First-principles data

Fe3Si (space group Fm-3m, No. 225), ε_[111] = -3%, uniaxial
functional: PBEsol
remark: doubtful
strain energy: 13.39 meV atom⁻¹

Mg2V2O7 (space group P-1, No. 2), biaxially strained by +1.5% in the (001) plane
functional: PBEsol
remark: doubtful
harmonic mean of the directional hole effective masses: 2.582 m₀

LaZr2Sn (space group Cmcm, No. 63)
functional: MACE-MPA-0 (machine-learned potential)
lowest optical-branch frequency at the BZ center (negative for an imaginary mode): 48.96 1/cm

ordered WVS0.5Te3.5 (space group P3m1, No. 156), biaxially strained by -2% in the (0001) plane
functional: r2SCAN+rVV10
lattice constant a: 3.446 angstrom
unit-cell parameter c: 28.07 angstrom
ρ: 8.024 g cm⁻³
average nearest-neighbor distance ⟨d_NN⟩: 2.650 angstrom
distance from tellurium to the closest atom in its first coordination shell: 2.669 angstrom
first-shell Te bond distance (max.): 2.727 angstrom

Fe2CoGe (space group F-43m)
functional: PBEsol
lowest optical-branch frequency at the BZ center (negative for an imaginary mode): 216.9 1/cm

Hf2TiSiO8 (space group Cmm2, No. 35), biaxially strained by -1% in the (001) plane
functional: GLLB-SC
remark: doubtful
electron effective mass: 2.20 m₀

CsK2F3 (space group P-3m1, No. 164)
functional: PET-MAD-S 1.6+D3(BJ) (machine-learned potential)
lowest optical-branch frequency at the BZ center (negative for an imaginary mode): 62.41 1/cm

CoRu6 (space group R-3m, No. 166)
functional: MACE-MPA-0 (machine-learned potential)
mean atomic volume: 13.6 Å^3/atom

NaMg2AlSe4 (space group I-42m)
functional: SG4
lowest optical-branch frequency at the BZ center (negative for an imaginary mode): 62.67 1/cm
orientationally averaged electronic relative permittivity ε_r,∞: 4.847
long-wavelength index of refraction (isotropic average): 2.202
optical anisotropy Δn (n_e − n_o): 0.017

Y4PtGa3 (space group Imm2)
functional: PET-MAD-S 1.6 (machine-learned potential)
mean atomic volume: 23.5 Å^3/atom

CsPCl6 (space group F-43m)
functional: HSE06
enthalpy of formation: -1.02 eV atom⁻¹

Pb3Mg3S2Se4 (space group P-3m1, No. 164)
functional: r²SCAN
calculated energy band gap: 0.76 eV

PtCu6Pb (space group P-6m2, No. 187)
functional: WC
remark: doubtful: it includes the strain energy of another functional's geometry
enthalpy of formation: 0.09 eV atom⁻¹

C11H20N2Se3 (space group P1, No. 1)
functional: vdW-DF
remark: doubtful
harmonic mean of the directional hole effective masses: 5.385 m₀

NbP2 (space group C2/m, No. 12), (010)-plane biaxial strain: -3%, cell clamped out of plane
functional: HSE06
strain energy: 46.91 meV atom⁻¹
direction-averaged in-plane stress σ_ip (positive for tension): -16.26 GPa

L12 Pt3Sn (space group Pm-3m, No. 221), ε_[111] = +2%, uniaxial
functional: PBEsol
DOS near E_F (about ±0.2 eV): 0.310 states/eV per atom
average band velocity magnitude at E_F: 3.019 10⁵ m/s
strain energy: 3.922 meV atom⁻¹
uniaxial stress (tension positive): 3.998 GPa

Ti2CrPt9 (space group P4/mmm, No. 123), biaxially strained by -2% in the (110) plane
functional: r²SCAN
DOS near E_F (about ±0.4 eV): 0.614 states/eV per atom
degree of spin polarisation around E_F: 37.38 %
max. atomic spin moment m_s: 3.403 μB

Cu2CdSiSe2Te2 (space group Fmm2, No. 42), biaxially strained by -0.75% in the (100) plane
functional: PBEsol
strain energy: 1.069 meV atom⁻¹
direction-averaged in-plane stress σ_ip (positive for tension): -0.780 GPa

Ta3Pt5 (space group Cmmm, No. 65)
functional: PBEsol
ρ: 20.08 g cm⁻³
average nearest-neighbor distance ⟨d_NN⟩: 2.774 angstrom
lattice constant a: 7.947 angstrom
cell parameter along the b axis: 8.063 angstrom
unit-cell parameter c: 3.920 angstrom
average Pt-site bond length (12 nearest neighbors): 2.811 angstrom

NpSn3 (space group Pm-3m, No. 221), biaxially strained by +4.5% in the (001) plane
functional: LDA
DOS near E_F (about ±0.4 eV): 1.775 states/eV per atom
max. atomic spin moment m_s: 3.676 μB
strain energy: 30.33 meV atom⁻¹
direction-averaged in-plane stress σ_ip (positive for tension): 4.116 GPa
experiment: unstrained NpSn3 (AuCu3 type, Pm-3m): ordered moment 0.29 μB (for Np, from Mössbauer effect, not neutrons)

Y4C3 (space group I-43d, No. 220), P = 4.5 GPa
functional: r²SCAN
mean atomic volume: 16.6 Å^3/atom

GaBiSe2Te (space group P3m1, No. 156), biaxially strained by +0.8% in the (0001) plane
functional: r2SCAN+D3(BJ)
DOS near E_F (about ±0.2 eV): 0.050 states/eV per atom
strain energy: 0.979 meV atom⁻¹
direction-averaged in-plane stress σ_ip (positive for tension): 0.760 GPa

CaMgZn2Al2 (space group P-3m1, No. 164)
functional: HSE06
remark: doubtful: it includes the strain energy of another functional's geometry
enthalpy of formation: -0.17 eV atom⁻¹

CaBeSbH (space group P3m1, No. 156)
functional: PBEsol
lowest optical-branch frequency at the BZ center (negative for an imaginary mode): 156.2 1/cm
orientationally averaged electronic relative permittivity ε_r,∞: 10.65
long-wavelength index of refraction (isotropic average): 3.264